Within r2SCAN+rVV10, IrSnTe₄ in C2/m, #12 is found to have a V_zz(Sn) of -6.92 ×10²¹ V/m² and an EFG asymmetry (Sn) of 0.88. InNaK₂P₂ in Ibam, #72 was studied in r2SCAN+rVV10 shifted to the HSE06 gap, where its n (E ∥ a, λ = 589 nm) equals 2.89, its n_b(589 nm) equals 2.91 and its refractive index for 589 nm light polarised parallel to the c-axis equals 3.12.